D022 TaNi3 / r²SCAN / density of states at the Fermi level with spin-orbit coupling 0.37 per eV per atom / cohesion energy calculated with SO coupling 5.65 eV per atom
tetragonal Ba2AuO4 in I4/mmm / r²SCAN / density of states at the Fermi level with spin-orbit coupling 0.09 per eV per atom
cubic UNpFeIr in F-43m / r²SCAN / density of states at the Fermi level with spin-orbit coupling 0.60 per eV per atom
tetragonal UNiB4 in I4/mmm / r²SCAN / density of states at the Fermi level with spin-orbit coupling 0.54 per eV per atom